Computed values

The ligand transfer F* + Si(CH3)3(NMe2) → NMe2* + SiF(CH3)3, which hands NMe2 to a top Mg atom (originally bonded to 5 F) on (110) facet of MgF2 (in-plane supercell area: 1.58 nm2) was studied in r²SCAN+rVV10, where its equilibrium length of the newly formed N-Mg bond in the optimized product structure equals 2.14 Å.